{"compound": "trigonal RbMoS2O8", "space_group": "P-3, no. 147", "method": "r²SCAN+U shifted to the HSE06 gap", "refractive index extrapolated to infinite wavelength": 1.68, "ε∞": 2.81, "index of refraction n for 589 nm light": 1.70, "static electronic birefringence": 0.011, "589 nm birefringence": 0.012, "Abbe coefficient": 47}
{"compound": "W2Cr3Fe", "space_group": "R-3m", "method": "r2SCAN meta-GGA", "5d orbital population per W atom (occupied states)": 4.9, "band center ε_5d − EF of occupied W states [eV]": -2.77, "3d orbital population per Cr atom (occupied states)": 5.2, "band center ε_3d − EF of occupied Cr states [eV]": -2.32, "3d orbital population per Fe atom (occupied states)": 6.7, "band center ε_3d − EF of occupied Fe states [eV]": -2.92}